Compound  Space group  Functional  Result  measured
Ti2InC MAX phase  -  DFT (r2SCAN)  density 6.15 g/cm³; energy above competing phases -43 meV/atom; cohesive energy 5.64 eV/atom; states at Fermi level 0.28 per eV per atom  density 6.2 g/cm³ (theoretical density from lattice parameters)
cubic ScBe  No. 221  DFT (r2SCAN)  density 2.80 g/cm³; energy above competing phases 66 meV/atom; cohesive energy 3.97 eV/atom; states at Fermi level 0.69 per eV per atom  -
rhombohedral Li2IrTlH6  No. 160  DFT (r2SCAN)  density 6.55 g/cm³; energy above competing phases 61 meV/atom; cohesive energy 2.94 eV/atom  -
Hg4SiO4  I41/a  DFT (r2SCAN)  density 9.26 g/cm³; energy above competing phases 50 meV/atom; cohesive energy 3.15 eV/atom  -
orthorhombic Ba4O3Te  No. 47  DFT (r2SCAN)  density 5.63 g/cm³; energy above competing phases 119 meV/atom; cohesive energy 4.86 eV/atom  -
tetragonal Ba2Pb  No. 136  rev-vdW-DF2  density 4.62 g/cm³; energy above competing phases 259 meV/atom; states at Fermi level 0.36 per eV per atom  -
hexagonal rhodium monoarsenide  No. 194  DFT (r2SCAN)  density 9.15 g/cm³; energy above competing phases 99 meV/atom; cohesive energy 4.60 eV/atom; states at Fermi level 0.59 per eV per atom  RhAs (cherepanovite, Pnma): density 9.72 g/cm³
tetragonal water  No. 109  r2SCAN+D4  density 1.00 g/cm³; energy above competing phases -347 meV/atom  H2O (ice, P63/mmc): density 0.913 g/cm³ (273 K)
rhombohedral aluminum sulfide  No. 167  r2SCAN+rVV10  density 2.91 g/cm³; energy above competing phases 28 meV/atom; cohesive energy 4.58 eV/atom  density 2.36 g/cm³ (γ); Al2S3 (P61): cohesive energy 4.59 eV per atom (heats of formation)
tetragonal Ni3CdZn2  No. 123  DFT (r2SCAN)  density 9.22 g/cm³; energy above competing phases 39 meV/atom; cohesive energy 3.13 eV/atom; states at Fermi level 0.48 per eV per atom  -
orthorhombic Nb3AuB4  No. 47  DFT (r2SCAN)  density 9.46 g/cm³; energy above competing phases 88 meV/atom; states at Fermi level 0.45 per eV per atom  -
tetragonal germanium disulfide  No. 137  DFT (r2SCAN)  density 3.25 g/cm³; energy above competing phases 40 meV/atom; cohesive energy 3.62 eV/atom  GeS2 (orthorhombic, Fdd2): density 2.94 g/cm³ (single crystal); GeS2 (phase not stated): cohesive energy 3.63 eV per atom (heats of formation)
tetragonal Ta3Ge2  No. 127  DFT (r2SCAN)  density 13.88 g/cm³; energy above competing phases 78 meV/atom; cohesive energy 6.61 eV/atom; states at Fermi level 0.52 per eV per atom  -
In2NbS2  R3m  optB88-vdW  density 5.65 g/cm³; states at Fermi level 0.29 per eV per atom  -
AcThBiTe  P4/mmm  DFT (PBEsol)  density 9.61 g/cm³; states at Fermi level 0.77 per eV per atom  -
tetragonal barium thiocyanate  No. 108  DFT (r2SCAN)  density 2.68 g/cm³; cohesive energy 5.20 eV/atom  -
hexagonal Ba2NiTiO5  No. 194  r2SCAN+rVV10  density 5.33 g/cm³; energy above competing phases 148 meV/atom; cohesive energy 5.90 eV/atom  -
tetragonal NaLi2PtH3  No. 123  DFT (r2SCAN)  density 5.09 g/cm³; energy above competing phases 18 meV/atom; cohesive energy 2.88 eV/atom; states at Fermi level 0.06 per eV per atom  -
ScTi2O3  P-62m  r2SCAN+rVV10  density 4.89 g/cm³; energy above competing phases 209 meV/atom; cohesive energy 6.65 eV/atom; states at Fermi level 0.34 per eV per atom  -
orthorhombic Rb3AuSn4  No. 59  DFT (r2SCAN)  density 4.85 g/cm³; cohesive energy 2.73 eV/atom  -
monoclinic InSb2S4Cl  No. 11  r2SCAN+rVV10  density 4.36 g/cm³; energy above competing phases 38 meV/atom; cohesive energy 3.31 eV/atom  -
hexagonal CsYI3  No. 194  r2SCAN+rVV10  density 4.72 g/cm³; cohesive energy 3.50 eV/atom; states at Fermi level 0.327 per eV per atom  -
rhombohedral NaPb6S7  No. 148  DFT (r2SCAN)  density 6.89 g/cm³; cohesive energy 3.47 eV/atom; states at Fermi level 0.378 per eV per atom  -
orthorhombic Lu2NiSn6  No. 65  r2SCAN+rVV10  density 8.93 g/cm³; energy above competing phases 96 meV/atom; cohesive energy 4.22 eV/atom; states at Fermi level 0.36 per eV per atom  -
monoclinic LiAuSe2  No. 15  r2SCAN+rVV10  density 7.31 g/cm³; energy above competing phases 91 meV/atom; cohesive energy 3.20 eV/atom; states at Fermi level 0.08 per eV per atom  -
monoclinic sodium lutetium fluoride  No. 14  DFT (r2SCAN)  density 5.03 g/cm³; energy above competing phases 94 meV/atom; cohesive energy 5.35 eV/atom  -
tetragonal SrTlPb2  No. 123  DFT (PBEsol)  density 9.83 g/cm³; states at Fermi level 0.58 per eV per atom  -
tetragonal chromium selenide bromide  No. 131  r2SCAN+rVV10  density 5.09 g/cm³; energy above competing phases 16 meV/atom; cohesive energy 3.57 eV/atom  -
tetragonal Cs2TlBiBr6  No. 83  r2SCAN+rVV10  density 4.79 g/cm³; energy above competing phases 71 meV/atom; cohesive energy 2.86 eV/atom; states at Fermi level 0.12 per eV per atom  -
hexagonal Pt3TlB2  No. 191  DFT (PBEsol)  density 15.47 g/cm³; states at Fermi level 0.27 per eV per atom  -
rhombohedral Ca2AlSiH2  No. 160  r2SCAN+rVV10  density 2.05 g/cm³; energy above competing phases 88 meV/atom; cohesive energy 3.44 eV/atom; states at Fermi level 0.18 per eV per atom  -
ReAlSi  Cmcm  DFT (r2SCAN)  density 9.93 g/cm³; energy above competing phases 50 meV/atom; cohesive energy 5.74 eV/atom  -